DFT results

Crystal, Space group, observed, Method, Remark, Total magnetic moment per atom [μ_B/atom]
InSn6Se8, R-3, -, r2SCAN+rVV10, -, 0.0
HgCd24Be7O32, Cm, -, HSE06, -, 0.0
Ir2SnSb, Pmc2_1, -, r2SCAN+rVV10, -, 0.0
NaLiS, P4/nmm, -, r2SCAN, -, 0.0
CuCdAlTe3, I-42d, -, r2SCAN, -, 0.0
Cu5Al3, Cmmm, -, r2SCAN, -, 0.0
In2HfO5, Pnma, -, PBE0, -, 0.0
Sc5Te4, I4/m, -, r2SCAN+rVV10, the magnetic order is undecided, 0.5
MnNi2, P4/mmm, -, r2SCAN, -, 1.0
Li2CuSn, F-43m, -, r2SCAN, -, 0.0
Fe2O(BO3), P21/c, -, r2SCAN+U, -, 0.0
Er3CuAl3Sn2, P-62m, -, r2SCAN, 4f moments left out, 0.0
Nb3Be2B2, Immm, -, r2SCAN, -, 0.0
SrNi4Zn8, I4/mmm, -, r2SCAN, -, 0.0
Cr8O21, P-1, -, r2SCAN+U, -, 0.0
W3O8, Pbam, -, r2SCAN, -, 0.0
W15NiRu48, Fmm2, -, r2SCAN, -, 0.0
orthorhombic antiperovskite Ca3SiO, Pnma, -, r2SCAN+rVV10, -, 0.0
V2MoO8, Cmm2, -, r2SCAN+rVV10, -, 0.0
Ca2PtN2, Immm, -, r2SCAN, -, 0.0
Sc5In, Cmmm, -, r2SCAN, -, 0.0
Ti3NbGe2C2, P3m1, -, r2SCAN, -, 0.0
Ca2AsO3N, Pnma, -, r2SCAN, -, 0.0
AgAl3As2Te2, P-4m2, -, HSE06+D3, -, 0.0
Sc2CoAgSn2, Pmc2_1, -, r2SCAN+rVV10, -, 0.0
Ca3MgPt8, R3m, -, r2SCAN, -, 0.0
Pt5P2, C2/c, -, r2SCAN, -, 0.0
LiCaMgSiN3, C2/m, -, r2SCAN+rVV10, -, 0.0
GdHgCd2, Cmcm, -, r2SCAN, -, 0.0
Rb2ZrBr6, Fm-3m, -, r2SCAN+rVV10, -, 0.0
RaCa3Ti4O12, I4mm, -, r2SCAN+rVV10, -, 0.0
Heusler Ru2FeSn, -, "saturation moment per atom = 0.825 μB (Heusler, 77 K, in a field of 7 kOe)", r2SCAN, -, 1.1